Simulation summary

Within r2SCAN+rVV10, the (221) surface plane of silicon dicarbodiimide (Si(CN<sub>2</sub>)<sub>2</sub>) (Pn-3m, no. 224) (remark: may be polar) is found to have a surface energy of 1.32 J/m2.
Within r2SCAN+U, BiFe2SbO6 (Cmc21) is found to have a computed band gap of 2.08 eV.
OsSb<sub>2</sub>O<sub>6</sub> (C2/c, no. 15) was studied in r2SCAN meta-GGA, where its computed band gap equals 0.65 eV.
NaClF<sub>2</sub>(02-21) (R-3m, no. 166) was studied in r2SCAN meta-GGA (remark: perhaps lowered by a distortion), where its surface energy equals 0.23 J/m2.